DFT results

- intermetallic HfPtAuCu in I-4m2, #119: r2SCAN (ρλ)_ab 19.93 10⁻¹⁶ Ω m², ρλ along the c-axis 46.36 10⁻¹⁶ Ω m²
- Ca2N2Cl in C2/c, #15: HSE06 (remark: doubtful: a missing or small moment may come from starting with too little spin, or none) calculated energy gap 0.0 eV
- Cu2Sc2Ba3O5Se2 in I4/mmm, #139: SevenNet-0 (machine-learned potential) average volume per atom 18 Å³/atom
- Cu3Au-type Pt3Mn: LDA+SOC electronic DOS in a window of about ±0.2 eV centered on the Fermi energy 0.916 states/eV per atom, max. atomic spin moment m_s 3.553 μB, magnitude of the largest atomic orbital magnetic moment 0.022 μB [measured: ordered moment = 3.6 μB (Cu3Au type, for Mn, 77 K, neutron diffraction and magnetization)]